wurtzite AlN with Sc on 33.3% of the cation sites, with the dopants filling adjacent basal planes in turn (stress-free, Al32Sc16N48 cell, uniform polarization reversal through the layered hexagonal structure) was studied in DFT-PBEsol, where its Ps = ΔP/2 along the c axis equals 117.6 μC/cm2.

Within DFT-r2SCAN, wz-Ga0.75Sc0.25N with a cation-site Gd concentration of 8.33% (zero stress, single Ga32Sc12Gd4N48 SQS, homogeneous polarization switching via the nonpolar h-BN-like phase) is found to have a Ps = ΔP/2 along the c axis of 113.3 μC/cm2.

Within DFT (LDA), Y-substituted polar orthorhombic ZrO2 with Y on 6.25% of cation sites and 1.56% of the O sites vacant to compensate it (zero stress, single Zr30Y2O63 SQS, homogeneous polarization switching via the tetragonal phase) is found to have a Ps = ΔP/2 along the c axis of 50.2 μC/cm2.

Within r2SCAN+rVV10, wurtzite ZnO (stress-free, uniform polarization reversal through the layered hexagonal structure) is found to have a Ps = ΔP/2 along the c axis of 85.4 μC/cm2, an average anion displacement during polarization switching, measured against the cations of 1.251 Å and a mean effective charge of an anion over its switching displacement of -2.00 e.